Calculated properties

Q: What does DFT-r2SCAN give for Al6Cu2Rh3Pt in I4mm (remark: doubtful: the cell and its end members may not have kept one structure)?
A: The ΔE_mix vs. P4/mmm Rh2CuAl3 and P4/mmm Pt2CuAl3 is 4.278 meV atom⁻¹.

Q: What does TASK give for RhRbS2 in R-3m?
A: The electron band mass is 0.50 m_0.

Q: What does DFT-r2SCAN give for Sn3Ge8Pb in P3m1 ((11-20) plane strained biaxially by -0.75%)?
A: The perpendicular strain ε⊥ along the (11-20) normal is 0.368 %.

Q: What does PET-MAD-S 1.6 (machine-learned potential) give for ScSb2S4Br in C2/m?
A: The Hill-averaged shear modulus GH is 20.43 GPa, the E_Hill is 50.72 GPa, the isotropic Poisson ratio (VRH) is 0.241, the polycrystalline longitudinal elastic wave velocity vl is 3.759 km s⁻¹, the vt (polycrystal) is 2.196 km s⁻¹ and the Debye temperature from elastic constants is 250.2 K.

Q: What does DFT (LDA) give for PdRb2H6 in Fm-3m?
A: The static k value is 5.6.

Q: What does DFT-HSE06 give for MgRb2CsBr5 in Immm?
A: The calculated band-gap energy is 4.97 eV.

Task: estimate the DFT-PBEsol result for Ba2MgTe2F2 in P-4m2 (remark: without LO-TO splitting).
Answer: top zone-centre optical mode 306 cm-1

Task: estimate the DFT-r2SCAN result for Al7AuLa2 in P4mm.
Answer: phonon-induced electrical resistivity parallel to the basal plane at 300 K 34.42 μΩ-cm, c-axis electron-phonon resistivity at 300 K 62.38 μΩ-cm, electron-phonon coupling constant λ 0.236 and 300 K electron mean free path 10.48 nm

Task: estimate the PET-OMat-S (machine-learned potential) result for ZnRuLaB2 in I-4m2 (remark: without LO-TO splitting).
Answer: top zone-centre optical mode 481 cm-1

Task: estimate the DFT-HSE06 result for Li4Rb2PSb in Pmm2.
Answer: wavenumber of the lowest-lying optical phonon at the Brillouin zone centre (negative if imaginary) 38.03 cm-1

Q: What does PET-OMAD-S (machine-learned potential) give for Pt6SiGe3 in C2/m (+1.6% strain along the [100] axis, no transverse cell relaxation) (remark: without LO-TO splitting)?
A: The top zone-centre optical mode is 279 cm-1.

Task: estimate the HSE12s result for Hg4CdMg2Se7 in R3m.
Answer: calculated Eg^dir 0.677 eV

Task: estimate the r2SCAN0 result for In6PAs5 in P-4m2.
Answer: calculated band-gap energy 1.34 eV

Q: What does SevenNet-l3i5 (machine-learned potential) give for Al2PdAgTa2 in C2/m (remark: without LO-TO splitting)?
A: The top zone-centre optical mode is 481 cm-1.

Task: estimate the DFT-r2SCAN result for Ca3PBr3 in Pm-3m.
Answer: lattice parameter a 5.865 Å, mass per unit volume 3.218 g/cm^3 and average nearest-neighbor distance 2.933 Å

Q: What does r2SCAN+SOC give for PtNb7 in P4/mmm (remark: doubtful: the average over energy may be far from the value at the Fermi level itself, and can even change the other way)?
A: The density of electronic states g(E) within roughly 0.2 eV on either side of the Fermi level is 0.708 states/eV per atom.